Computed values

GGA-PBEsol gives the NaCl-type SnSe (110) surface (6.4 Å slab) a mean nearest-neighbour distance of 2.890 Å, a separation of the film's two opposite outermost atomic planes of 4.064 Å and a shortest nearest-neighbor distance of 2.856 Å.

DFT-LDA predicts that the TiGeSi (010) surface (Fdd2, orthorhombic) (10.7 Å slab) has a mean nearest-neighbour distance of 2.549 Å, a separation of the film's two opposite outermost atomic planes of 8.784 Å and a shortest nearest-neighbor distance of 2.519 Å.

GGA-PBE predicts that the CrSb2 (010) surface (Pnnm, orthorhombic) (6.9 Å slab) (remark: not the ground state) has a mean nearest-neighbour distance of 2.761 Å, a separation of the film's two opposite outermost atomic planes of 5.928 Å and a shortest nearest-neighbor distance of 2.736 Å.

GGA-PBE predicts that the α-Ta (111) surface (10.5 Å slab) has a mean nearest-neighbour distance of 2.748 Å, a separation of the film's two opposite outermost atomic planes of 8.969 Å and a shortest nearest-neighbor distance of 2.634 Å.

GGA-PBEsol gives the RuO2 (100) surface (P42/mnm, tetragonal) (4.5 Å slab) a mean nearest-neighbour distance of 1.881 Å, a separation of the film's two opposite outermost atomic planes of 3.950 Å and a shortest nearest-neighbor distance of 1.878 Å.

PBE+D3(BJ) gives a nanosheet of VSn2S6 (C2/m, monoclinic) (layer number N = 1) a mean nearest-neighbour distance of 2.469 Å, a thickness d from the bottommost to the topmost atom of 3.033 Å, a unit-cell parameter a of 3.518 Å and a unit cell dimension b of 18.78 Å.

GGA-PBEsol predicts that the (101) surface of tetragonal TlInSe2 (I4/mcm) (10.4 Å film) has a mean nearest-neighbour distance of 2.697 Å, a separation of the film's two opposite outermost atomic planes of 8.600 Å and a shortest nearest-neighbor distance of 2.443 Å.

GGA-PBEsol predicts that the YLuO3 (11-20) surface (P3m1, trigonal) (5.4 Å slab) has a mean nearest-neighbour distance of 2.104 Å, a separation of the film's two opposite outermost atomic planes of 4.130 Å and a shortest nearest-neighbor distance of 2.013 Å.

r2SCAN meta-GGA predicts that a nanosheet of In6Te3SeS2 has a mean nearest-neighbour distance of 2.657 Å, a thickness d from the bottommost to the topmost atom of 5.854 Å, a unit-cell parameter a of 4.143 Å, a unit cell dimension b of 21.34 Å, a Se–neighbour distance averaged over the 3 closest atoms of 2.670 Å and a S–neighbour distance averaged over the 3 closest atoms of 2.559 Å.

GGA-PBE gives a nanosheet of NiSn3O4 a mean nearest-neighbour distance of 2.024 Å, a thickness d from the bottommost to the topmost atom of 2.467 Å, a unit-cell parameter a of 5.347 Å, a Sn–neighbour distance averaged over the 4 closest atoms of 2.261 Å and a Ni–neighbour distance averaged over the 4 closest atoms of 1.882 Å.

GGA-PBEsol predicts that the AgCuAl (010) surface (Imm2, orthorhombic) (4.8 Å slab) has a mean nearest-neighbour distance of 2.557 Å, a separation of the film's two opposite outermost atomic planes of 3.299 Å and a shortest nearest-neighbor distance of 2.471 Å.

GGA-PBEsol predicts that the Sb2Te3 (100) surface (Immm, orthorhombic) (8.6 Å slab) has a mean nearest-neighbour distance of 2.915 Å, a separation of the film's two opposite outermost atomic planes of 7.257 Å and a shortest nearest-neighbor distance of 2.783 Å.